Simulation summary

DFT-r2SCAN gives Rh9Y2Ca in R-3m an ε′(633 nm) of -13 and an optical dielectric constant (imaginary part, 633 nm) of 29.
DFT-r2SCAN gives Ir4La2Ge3Sb in P-4m2 an ε′(633 nm) of 2.2 and an optical dielectric constant (imaginary part, 633 nm) of 15.
DFT-r2SCAN gives AgSeF6 in Fm-3m an ε′(633 nm) of -2.3 and an optical dielectric constant (imaginary part, 633 nm) of 0.53.
DFT-r2SCAN gives ZnRu2B in Cmcm an ε′(633 nm) of 7.3 and an optical dielectric constant (imaginary part, 633 nm) of 22.
DFT-r2SCAN predicts that Ba2PtZn3Sn4 in P-4m2 has an ε′(633 nm) of 0.76 and an optical dielectric constant (imaginary part, 633 nm) of 21.
DFT-r2SCAN gives Zn6PdRhBa2 in Fm-3m an ε′(633 nm) of 7.9 and an optical dielectric constant (imaginary part, 633 nm) of 9.2.
r²SCAN+U predicts that YbVO3 in P-1 has an ε′(633 nm) of 3.3 and an optical dielectric constant (imaginary part, 633 nm) of 1.4.
DFT-r2SCAN predicts that Ga3RuSc2 in P63/mmc has an ε′(633 nm) of 4.6 and an optical dielectric constant (imaginary part, 633 nm) of 22.
r²SCAN+rVV10 gives Bi2MgLa in P4/mmm an ε′(633 nm) of -2.9 and an optical dielectric constant (imaginary part, 633 nm) of 7.2.
DFT-r2SCAN predicts that Ga2Pt3PdLa2 in P3m1 has an ε′(633 nm) of -2.6 and an optical dielectric constant (imaginary part, 633 nm) of 9.0.
DFT-r2SCAN gives Ni6MgSi6 in P6/mmm an ε′(633 nm) of -0.40 and an optical dielectric constant (imaginary part, 633 nm) of 18.
DFT-r2SCAN gives IrCoMn4Si2 in P-4m2 an ε′(633 nm) of 10 and an optical dielectric constant (imaginary part, 633 nm) of 20.
DFT-r2SCAN predicts that AuPd2La3 in R-3c has an ε′(633 nm) of -9.4 and an optical dielectric constant (imaginary part, 633 nm) of 16.
DFT-r2SCAN predicts that ScYb2SbO6 in P21/c has an ε′(633 nm) of 0.93 and an optical dielectric constant (imaginary part, 633 nm) of 3.5.
DFT-r2SCAN gives ZnPd9Ta2 in P4/mmm an ε′(633 nm) of 14 and an optical dielectric constant (imaginary part, 633 nm) of 40.
DFT-r2SCAN gives hexagonal divanadium nitride an ε′(633 nm) of 4.2 and an optical dielectric constant (imaginary part, 633 nm) of 31.
DFT-r2SCAN predicts that Pt9Pd2Nb in P4/mmm has an ε′(633 nm) of -16 and an optical dielectric constant (imaginary part, 633 nm) of 28.
r²SCAN+U predicts that FeBiSbO6 in P312 has an ε′(633 nm) of 3.6 and an optical dielectric constant (imaginary part, 633 nm) of 1.5.
DFT-r2SCAN predicts that Ir3Y2Ge4 in Cmce has an ε′(633 nm) of 3.0 and an optical dielectric constant (imaginary part, 633 nm) of 15.
r²SCAN+rVV10 gives PdBaSb in P-6m2 an ε′(633 nm) of -2.1 and an optical dielectric constant (imaginary part, 633 nm) of 14.
DFT-r2SCAN predicts that Sr3Ga4 in Cmcm has an ε′(633 nm) of -5.2 and an optical dielectric constant (imaginary part, 633 nm) of 18.
r²SCAN+rVV10 gives ordered InSb0.75P0.25 in Pmm2 an ε′(633 nm) of 16 and an optical dielectric constant (imaginary part, 633 nm) of 12.
DFT-r2SCAN predicts that GaRhRuSi in F-43m has an ε′(633 nm) of 4.4 and an optical dielectric constant (imaginary part, 633 nm) of 16.
DFT-r2SCAN predicts that Rh4LaCa in F-43m has an ε′(633 nm) of -14 and an optical dielectric constant (imaginary part, 633 nm) of 19.